Calculated properties

r2SCAN predicts that a (0 1 0)-oriented As1 Fr1 H1 surface (space group C2/m) (11.5 Å thick film) has a surface energy of 0.34 J/m2. PET-OMat-S (machine-learned potential) predicts that a (1 0 1) slab of Au2Sn intermetallic (space group I4/mmm) (13.6 Å thick film) has a surface energy of 0.55 J/m2.